First-principles data

* MnZn2SbO6 [P1, #1], 300 K: r²SCAN+U lattice thermal conductivity 5.7 W/(m·K), phonon thermal conductivity of the isotopically pure crystal 5.8 W/(m·K), lattice thermal conductivity at a grain size of 100 nm 3.7 W/(m·K), lattice thermal diffusivity 1.9 mm²/s, isochoric heat capacity Cv 2.98 MJ/(m³ K), anharmonic linewidth/frequency (heat-capacity-weighted, %) 2.5
* MnLa2BaSe5 [I4/mcm, #140], 300 K: r²SCAN+rVV10 lattice thermal conductivity (κ_l) along [100] 1.0 W/(m·K), lattice thermal conductivity κ_l in the b direction 1.0 W/(m·K), κ_L along c 0.85 W/(m·K)